Simulation summary

formula & case & method & remark & Bader effective charge of hafnium in the ground state [e] \\
\hline
aminated m-HfO₂(001) with 3.8 bridging NH₂/nm² and 3.8 bridging OH/nm² & surface Hf atom (bonded to 6 O, and to O of the adsorbate; 1.6 Å below the adsorbate-free surface's top heavy atom) beside reacted CoCp(CO)2 (turned into C7H7CoNO2 (with NH2 from the slab, on Hf)), surface coverage 0.95 nm⁻² & r²SCAN on r²SCAN+rVV10 geometries & the surface is metastable, as it has a lower form; other products may be lower & 2.63 \\